Simulation summary

Formula	Method	Remark	Dissociation energy at 0 K [eV]
gas-phase reaction RuCl2(CO)⁻ → RuCl2⁻ + CO	ωB97M-V//ωB97X-D3(BJ)	not checked against measurements	1.54
gas-phase dissociation In(vinyl)⁺ → In⁺ + C2H3	ωB97M-V//ωB97X-D3(BJ)	not checked against measurements	0.83
loss of Cl⁻ from gaseous SO2Cl2⁻ to give SO2Cl	ωB97M-V//ωB97X-D3(BJ)	not checked against measurements	1.72
gas-phase cleavage of the parent ion YBr2⁺ into the fragment ion YBr⁺ and atomic Br	ωB97M-V//ωB97X-D3(BJ)	not checked against measurements	4.19
gas-phase cleavage of the parent ion SnF3Br⁺ into the fragment ion SnF2Br⁺ and atomic F	ωB97M-V//ωB97X-D3(BJ)	not checked against measurements	2.27
removal of one neutral fluorine atom from gaseous AlF3⁻ to leave AlF2⁻	ωB97M-V//ωB97X-D3(BJ)	not checked against measurements	5.40
the gas-phase dissociation Si(nPr)F3⁺ → Si(nPr)F2⁺ + F	ωB97M-V//ωB97X-D3(BJ)	not checked against measurements	3.50
gas-phase dissociation SnMe(CF3)⁻ → SnMe⁻ + CF3	ωB97M-V//ωB97X-D3(BJ)	not checked against measurements	3.17